DFT results

* NaSr2InI2Br4 (space group P1, No. 1), at 0.5 GPa: r2SCAN volumetric strain -2.741 %
* Sc2InAl2N5 (space group R-3m), at 12 GPa: r2SCAN volumetric strain -4.681 %
* ordered In0.4Al0.6N (space group R-3m, No. 166), at 7.5 GPa: r2SCAN volumetric strain -2.960 %
* reidite (zirconium silicate), at 5 GPa: r2SCAN volumetric strain -1.940 %
* scandium monotelluride (ScTe) (space group P6_3/mmc, No. 194), at 3 GPa: r2SCAN volumetric strain -3.972 %
* zinc cyanamide (ZnCN2) (space group I-42d, No. 122), at 4 GPa: HSE06 volumetric strain -6.420 %
* WMoS3Se (space group P3m1, No. 156), at 1 GPa: r²SCAN+D3(BJ) volumetric strain -1.972 %
* Hf2ZrSeTe5 (space group P3m1, No. 156), at 4 GPa: r²SCAN+D3(BJ) volumetric strain -10.24 %
* ordered Mg0.25Zn0.75O (space group R-3m, No. 166), at 2 GPa: r2SCAN volumetric strain -1.054 %
* Pt2AuZn3 (space group P4/mmm), at 4.5 GPa: r2SCAN volumetric strain -2.496 %
* δ′-niobium nitride (space group P6_3/mmc, No. 194), at 2.5 GPa: r2SCAN volumetric strain -0.740 %
* Rb2CaCl2I2 (space group I4/mmm), at 4.5 GPa: r2SCAN volumetric strain -15.84 %
* W3MoS3Se5 (space group P3m1), at 4.5 GPa: r²SCAN+D3(BJ) volumetric strain -6.937 %
* Mo3Rh2Co (space group P-6m2, No. 187), at 8 GPa: r2SCAN volumetric strain -2.930 %
* MgZr2Rh (space group P4mm), at 4.5 GPa: r2SCAN volumetric strain -4.223 %
* Sr3Zn3BiAs2H3 (space group R3, No. 146), at 2.5 GPa: HSE06 volumetric strain -4.839 %
* 1T-hafnium ditelluride (space group P-3m1, No. 164), at 1 GPa: r²SCAN+D3(BJ) volumetric strain -3.624 %
* Tm2In (space group P6_3/mmc, No. 194), at 3 GPa: PBEsol volumetric strain -6.170 %
* CsYHgBr6 (space group P312, No. 149), at 1 GPa: r2SCAN volumetric strain -9.224 %
* Sn2PtSSe5 (space group P3m1, No. 156), at 6 GPa: r²SCAN+rVV10 volumetric strain -11.60 %
* ordered Ge0.5Si0.5C (space group P-6m2, No. 187), at 3 GPa: r²SCAN+D3(BJ) volumetric strain -7.934 %
* ordered Zr0.25Ti0.75S2 (space group R-3m, No. 166), at 6 GPa: r2SCAN volumetric strain -9.098 %
* Ba3Ca3Bi2SbH3 (space group R32, No. 155), at 8 GPa: HSE06 volumetric strain -16.23 %
* In4PAsSb2 (space group R3m, No. 160), at 1 GPa: r2SCAN volumetric strain -1.862 %